{"compound": "Ta3BeB3", "space_group": "Imm2", "method": "r2SCAN", "net moment [μB/atom]": 0.0}
{"compound": "dreyerite (bismuth vanadium tetraoxide)", "method": "r2SCAN", "shear modulus [GPa]": 38, "Young's modulus [GPa]": 103}